HSE gives LaZn2GaGe (Imm2) a density of states within about 0.2 eV of the Fermi level of 0.218 states/eV per atom.

PBEsol+D3(BJ) predicts that BaCuZnSn (R3m) has a density of states within about 0.2 eV of the Fermi level of 0.584 states/eV per atom and a mean Fermi velocity of 4.602 10⁵ m/s.

r²SCAN predicts that Cu6MgAl (Fm-3m) (on the lattice of Pt6MgAl) has a density of states within about 0.2 eV of the Fermi level of 0.330 states/eV per atom.

rev-vdW-DF2 gives Zr4AlSn (I422) a density of states within about 0.2 eV of the Fermi level of 0.792 states/eV per atom.